rhombohedral Ge₁₁Si₂Sn [R3m], pressurized to 6 GPa
functional: GFN1-xTB (tight binding)
computed band gap: 0.00 eV

rhombohedral CrS₂Sn [R3̄m], 120° spin spiral
functional: DFT (r2SCAN)
DOS within ~0.4 eV of E_F: 0.326 states/eV per atom
maximum spin magnetic moment on a single atom: 2.711 μB
ΔE relative to the FM-initialised state: 1.082 meV per Cr atom